Computed values

1. zinc-blende GaAs (F-43m), Au on Ga's site, net spin 3 μB at charge +1 and 2 μB at charge 0: DD-r2SCAN + one-dimensional multiphonon theory with HSE06 coupling (remark: the spin is unsure; such values missed their lab check badly, and real capture can be far faster) hole capture cross-section σp at room temperature via direct multiphonon emission, defect charge q = 0 before capture 3.8e-15 cm²
2. beta-silicon nitride (P63/m, hexagonal), C_N-B_Si, on the N site with 3 Si neighbours at a mean 1.73 Å, net spin 1 μB at charge +1 and 0 μB at charge 0: r2SCAN + one-dimensional multiphonon theory with HSE06 coupling (remark: from an extrapolated curve; such values missed their lab check badly, and real capture can be far faster) hole capture cross-section σp at room temperature via direct multiphonon emission, defect charge q = 0 before capture 4.9e-21 cm²
3. wurtzite aluminum nitride (P63mc, hexagonal), W_Al defect, net spin 2 μB at charge +1 and 3 μB at charge 0: r2SCAN + one-dimensional multiphonon theory with HSE06 coupling (remark: the spin is unsure; the carrier changes its orbital on the way; from an extrapolated curve; other routes probably dominate; such values missed their lab check badly, and real capture can be far faster) electron-capture cross section of the +1 charge state at room temperature, direct multiphonon process 8.7e-15 cm²
4. ordered Hf0.5Zr0.5O2 (Pc, monoclinic), S_O defect, on the O site with 2 Hf + 1 Zr neighbours at a mean 2.11 Å, net spin 1 μB at charge +3 and 0 μB at charge +2, in a metastable form at charge +3: DD-r2SCAN + one-dimensional multiphonon theory with HSE06 coupling (remark: one charge is never the lowest (negative U); the host also self-traps holes; such values missed their lab check badly, and real capture can be far faster) hole capture cross-section σp at room temperature via direct multiphonon emission, defect charge q = +2 before capture 2.3e-18 cm²
5. diamond cubic Si (Fd-3m), Bi on Si's site next to interstitial Si, net spin 1 μB at charge +2 and 0 μB at charge +1, in a metastable form at charge +2: HSE06 + one-dimensional multiphonon theory (remark: one charge is never the lowest (negative U); the pair isn't bound at some charges; one vibration describes it poorly; such values missed their lab check badly, and real capture can be far faster) hole capture cross-section σp at room temperature via direct multiphonon emission, defect charge q = +1 before capture 6.7e-17 cm², hole capture cross-section σp at 150 K via direct multiphonon emission, defect charge q = +1 before capture 6.1e-18 cm², hole capture cross-section σp at 450 K via direct multiphonon emission, defect charge q = +1 before capture 1.5e-16 cm², hole capture coefficient Cp at room temperature by direct multiphonon capture, initial charge state +1 1e-09 cm³/s, activation energy of the hole capture cross section near 300 K for charge state +1 0.06 eV
6. rutile titanium dioxide, Au_Ti defect, net spin 1 μB at charge 0 and 0 μB at charge -1, in a metastable form at charge 0 and -1: HSE06 + one-dimensional multiphonon theory (remark: one charge is never the lowest (negative U); depends on the cell's size; a lower state was found; from an extrapolated curve; depends on where the coupling is taken; such values missed their lab check badly, and real capture can be far faster) electron-capture cross section of the 0 charge state at room temperature, direct multiphonon process 1.1e-17 cm², electron-capture cross section of the 0 charge state at 150 K, direct multiphonon process 5e-18 cm², electron-capture cross section of the 0 charge state at 450 K, direct multiphonon process 2.5e-17 cm², direct multiphonon rate coefficient for electron capture at room temperature into the defect with initial charge q = 0 1.4e-10 cm³/s, Eσ for electron capture near 300 K, initial charge state q = 0 0.05 eV
7. ferroelectric orthorhombic hafnium oxide, C_O defect, on the O site with 3 Hf neighbours at a mean 2.10 Å, net spin 1 μB at charge +1 and 0 μB at charge 0, in a metastable form at charge +1: r2SCAN + one-dimensional multiphonon theory with HSE06 coupling (remark: other routes probably dominate; depends on where the coupling is taken; such values missed their lab check badly, and real capture can be far faster) electron-capture cross section of the +1 charge state at room temperature, direct multiphonon process 1.1e-20 cm²
8. alpha-alumina, V_O-F_O, net spin 0 μB at charge +3 and 1 μB at charge +2, in a metastable form at charge +2: r2SCAN + one-dimensional multiphonon theory with HSE06 coupling (remark: the pair isn't bound at some charges; the repulsion is overstated; such values missed their lab check badly, and real capture can be far faster) hole capture cross-section σp at room temperature via direct multiphonon emission, defect charge q = +2 before capture 2.8e-22 cm²